Computed values

solid Er(phen)(acac)3, molecular solid crystallizing in P21/c, primitive cell containing 4 formula units by rev-vdW-DF2 → density 1.581 g/cm³, lattice constant along the unique axis 20.745 Å
solid Ir(hfac)(C2H4)2, molecular crystal, space group Pnma, 4 formula units per primitive cell, hypothetical packing copied from the Rh analogue by rev-vdW-DF2 → density 2.649 g/cm³, shortest lattice constant 7.974 Å, middle lattice constant 8.470 Å, longest lattice constant 16.905 Å
wurtzite ZnO containing 66.7 at.% magnesium relative to total cations, (0001) film, ε_xx = ε_yy = -2%, single SQS cell (Mg32Zn16O48) by r2SCAN+rVV10 → density 3.895 g/cm³, effective polar phonon frequency (perpendicular to c) 499 cm-1, effective polar phonon frequency (along c) 463 cm-1
Al3Pt2 in P-3m1, random vacancies on the Al sublattice, 6.0 defects per 100 lattice sites, i.e. 10% of the Al sublattice by GGA-PBEsol → density 9.88 g/cm³, volume change from the perfect crystal with as many sites (uncertain by 0.5 points or more) -1.9 %
polar orthorhombic (Pca21) ZrO2 with Sb on 6.25% of the cation sites and compensating vacancies on 1.56% of the O sites, stress-free, one quasi-random Zr30Sb2O63 cell by r2SCAN+rVV10 → density 6.045 g/cm³, effective polar phonon frequency 299 cm-1
wurtzite ZnO with Li on 4.17% of the cation sites and In on 4.17% of the cation sites, stress-free, one quasi-random Zn44Li2In2O48 cell by r2SCAN+rVV10 → density 5.707 g/cm³, effective polar phonon frequency (perpendicular to c) 399 cm-1, effective polar phonon frequency (along c) 373 cm-1
hexagonal wurtzite Al0.75Sc0.25N with a cation-site Hf fraction of 8.33% and an anion-site C fraction of 8.33%, zero pressure, one Al32Sc12Hf4C4N44 SQS by r2SCAN+rVV10 → density 4.141 g/cm³, effective polar phonon frequency (perpendicular to c) 610 cm-1, effective polar phonon frequency (along c) 454 cm-1
solid compound Ga(C5H11N)Cl3 (C5H11N denotes the species with SMILES C1CCNCC1), molecular solid crystallizing in P-1, primitive cell containing 2 formula units by rev-vdW-DF2 → density 1.740 g/cm³, lowest optical phonon wavenumber at Γ 31 cm-1
wurtzite GaN co-doped with Zn (16.7% of cation sites) and Ti (16.7% of cation sites), zero pressure, one Ga32Zn8Ti8N48 SQS by r2SCAN+rVV10 → density 5.702 g/cm³, effective polar phonon frequency (perpendicular to c) 533 cm-1, effective polar phonon frequency (along c) 494 cm-1
monoclinic (P21/c) Hf0.5Zr0.5O2 with Co on 9.38% of the cation sites and compensating vacancies on 4.69% of the O sites, stress-free, one quasi-random Zr15Hf14Co3O61 cell by r2SCAN+rVV10 → density 7.574 g/cm³, effective polar phonon frequency 345 cm-1
monoclinic (P21/c) HfO2 with B on 12.5% of the cation sites and compensating vacancies on 3.12% of the O sites, stress-free, one quasi-random Hf28B4O62 cell by r2SCAN+rVV10 → density 9.193 g/cm³, effective polar phonon frequency 370 cm-1
titanium-doped tetragonal-phase HfO2 (P42/nmc), doping level 18.8% of cation sites, zero pressure, one Hf26Ti6O64 SQS by r2SCAN+rVV10 (remark: the tetragonal cell is distorted, and is tetragonal only on average) → density 9.408 g/cm³
P21/c ZrO2 with 12.5% of the cations replaced by Sm, charge-balanced by O vacancies at 3.12% site concentration, zero pressure, one Zr28Sm4O62 SQS by r2SCAN+rVV10 → density 5.979 g/cm³, effective polar phonon frequency 332 cm-1
solid Ti(C13H14Si)(NMe2)2 (C13H14Si has SMILES c1c[cH-]c([Si]2(c3cc[cH-]c3)CCC2)c1), P-1 molecular solid, 2 f.u. in each primitive cell, hypothetical packing borrowed from the analogous zirconium compound by rev-vdW-DF2 → density 1.364 g/cm³
cation-deficient wurtzite ZnO with 2.08% of cation sites vacant to compensate Ti on 2.08% of cation sites, zero pressure, one Zn46TiO48 SQS by r2SCAN+rVV10 → density 5.639 g/cm³, effective polar phonon frequency (perpendicular to c) 395 cm-1, effective polar phonon frequency (along c) 368 cm-1
NiSi2 in Fm-3m, random substitution of silicon by nickel, 12.1 defects per 100 lattice sites, i.e. 18% of the Si sublattice by GGA-PBEsol → density 5.49 g/cm³, volume change from the perfect crystal with as many sites (uncertain by 0.5 points or more) -2.7 %